compound, system, functional, remark, result
bare (0001) face of ruthenium, "TaCl5 adsorbed on a full inhibitor layer of aniline (bound by aniline → C6H6N* + ½ H2; 1.9 per nm²), in-plane cell area 1.57 nm², pressure of the gas 10 Pa", transition-state theory on r2SCAN+rVV10, "not checked against measurements; the inhibitors move aside, over an unknown barrier; with estimated vibrations", "base-10 logarithm of the equilibrium fractional coverage of the intact adsorbate at 400 °C, without reactions 0.0"
"methylated amorphous SiO₂ as a model for SiOCH, with 2.8 Si–CH₃ nm⁻² and 1.4 OH nm⁻²", "H2 adsorbed on a full inhibitor layer of pivalic acid (bound by tBuCOOH + OH* → C5H9O2* + H2O; 0.7 per nm²), in-plane cell area 1.45 nm², pressure of the gas 10 Pa", transition-state theory on rev-vdW-DF2//r2SCAN+rVV10, r2SCAN+rVV10 missed its lab check on layers' densities and losses; one patch of a glass that a learned potential made; the slab may have a lower form, "base-10 logarithm of the equilibrium fractional coverage of the intact adsorbate at 250 °C, without reactions -6.6"
amorphous HfO₂ film surface with an areal OH density of 6.7/nm², "methoxo(methyl)bis(methylcyclopentadienyl)hafnium adsorbed on a full inhibitor layer of aniline (bound by aniline + OH* → C6H6N* + H2O; 4.2 per nm²), less one molecule per cell,, in-plane cell area 1.19 nm², pressure of the gas 10 Pa", transition-state theory on HSE06-D3(BJ)//r2SCAN+rVV10, not checked against measurements; one patch of a glass that a learned potential made; with estimated vibrations, "base-10 logarithm of the equilibrium fractional coverage of the intact adsorbate at 250 °C, without reactions -6.2"
amorphous Si₃N₄ with 4.3×10¹⁴ cm⁻² NH₂ and 4.3×10¹⁴ cm⁻² NH, "ethanethiol adsorbed, in-plane cell area 1.16 nm², pressure of the gas 10 Pa", transition-state theory on r2SCAN+rVV10, not checked against measurements; one patch of a glass that a learned potential made; the slab has a lower form, "base-10 logarithm of the equilibrium fractional coverage of the intact adsorbate at 250 °C, without reactions -6.6"
bare (111) face of copper, "MoOCl4 adsorbed, in-plane cell area 0.88 nm², pressure of the gas 10 Pa", transition-state theory on r2SCAN+rVV10, -, "base-10 logarithm of the equilibrium fractional coverage of the intact adsorbate at 250 °C, without reactions 0.0"
amorphous Al2O3 with 7.2 OH per nm², "MoF6 adsorbed on a full inhibitor layer of ethanol (bound by EtOH + OH* → C2H5O* + H2O; 5.4 per nm²), less one molecule per cell,, 1.11 nm² cell, gas at 10 Pa", transition-state theory on rev-vdW-DF2//r2SCAN+rVV10, not checked against measurements; one patch of a glass that a learned potential made; the slab has a lower form; with estimated vibrations, "base-10 logarithm of the equilibrium fractional coverage of the intact adsorbate at 400 °C, without reactions -9.5"
bare (110) face of tungsten, "tetrakis(dimethylamido)hafnium adsorbed on a full inhibitor layer of acetic acid (bound by AcOH → C2H3O2* + ½ H2; 7.4 per nm²), in-plane cell area 1.48 nm², pressure of the gas 10 Pa", transition-state theory on optB88-vdW//r2SCAN+rVV10, not checked against measurements; with estimated vibrations, "base-10 logarithm of the equilibrium fractional coverage of the intact adsorbate at 250 °C, without reactions -8.7"
bare TiN(100) slab, "HfCl4 adsorbed on a full inhibitor layer of bis(dimethylamino)dimethylsilane (bound by SiMe2(NMe2)2 → SiC4H12N* + C2H6N*; 1.1 per nm²), in-plane cell area 1.78 nm², pressure of the gas 10 Pa", transition-state theory on rev-vdW-DF2//r2SCAN+rVV10, not checked against measurements; its electronic state is in doubt; with estimated vibrations, "base-10 logarithm of the equilibrium fractional coverage of the intact adsorbate at 250 °C, without reactions 0.0"
amorphous Ta₂O₅ film surface with an areal OH density of 4.7/nm², "H2 adsorbed on a full inhibitor layer of aniline (bound by aniline + OH* → C6H6N* + H2O; 3.9 per nm²), in-plane cell area 1.27 nm², pressure of the gas 10 Pa", transition-state theory on HSE06-D3(BJ)//r2SCAN+rVV10, r2SCAN+rVV10 missed its lab check on layers' densities and losses; one patch of a glass that a learned potential made; the slab has a lower form, "base-10 logarithm of the equilibrium fractional coverage of the intact adsorbate at 250 °C, without reactions -9.0"
OH-terminated a-WO₃ (4.1 OH/nm²) as a model for tungsten native oxide, "MoO2Cl2 adsorbed on a full inhibitor layer of butanethiol (bound by BuSH + OH* → C4H9S* + H2O; 4.1 per nm²), less one molecule per cell,, in-plane cell area 1.46 nm², pressure of the gas 10 Pa", transition-state theory on r2SCAN+rVV10, not checked against measurements; one patch of a glass that a learned potential made; with estimated vibrations, "base-10 logarithm of the equilibrium fractional coverage of the intact adsorbate at 400 °C, without reactions -7.5"